Calculations on monoclinic MgCdZnO₃ in Cm, No. 8 (+2% strain applied along the [001] axis) with GGA-PBEsol yield a longest distance from O to its first shell of neighbours of 2.203 Å and a mean transverse strain of -0.867 %. Calculations on Pb2ZrRuO6 in I4mm with GGA-PBEsol yield a formation energy of -1.81 eV/atom.